Compound  Space group  Functional  Aggregate shear-wave velocity VS [km s⁻¹]  Debye temperature derived from elastic moduli [K]
orthorhombic La2Sc2HfZrPt4  C222, no. 21  HSE06  1.647  194.7
rhombohedral MgY2CoO6  R-3, no. 148  PBEsol  3.287  500.8